Calculations on MgTiIrGa in No. 216 (uniaxially strained by +2% along [111]) with HSE06 yield a lattice parameter a of 6.214 angstrom, a crystal density of 9.250 g/cm3, a mean nearest-neighbour (NN) spacing of 2.672 angstrom, a minimum first-shell distance around Ti of 2.668 angstrom, a largest Ti–ligand distance in the first coordination shell of 2.760 angstrom and a mean transverse strain ε_trans of -0.413 %. Calculations on InGa2P3 in I-4m2 (at 2 GPa) with r2SCAN yield a lattice parameter a of 3.920 angstrom, a lattice parameter c of 16.76 angstrom, a crystal density of 4.478 g/cm3, a mean nearest-neighbour (NN) spacing of 2.382 angstrom, a minimum first-shell distance around In of 2.504 angstrom and a largest In–ligand distance in the first coordination shell of 2.504 angstrom. Calculations on zinc-blende PbS with r2SCAN yield a lattice parameter a of 6.602 angstrom, a crystal density of 5.523 g/cm3, a mean nearest-neighbour (NN) spacing of 2.859 angstrom and an average bond length from Pb to its 4 closest atoms of 2.859 angstrom. As measured, PbS (cubic, Fm-3m) has a density of 7.5 g/cm³. Calculations on TiSiC2 in P63mc (at 10 GPa) with r2SCAN yield a lattice parameter a of 3.184 angstrom, a lattice parameter c of 10.15 angstrom, a crystal density of 3.726 g/cm3, a mean nearest-neighbour (NN) spacing of 1.887 angstrom, a minimum first-shell distance around Si of 1.846 angstrom and a largest Si–ligand distance in the first coordination shell of 1.908 angstrom.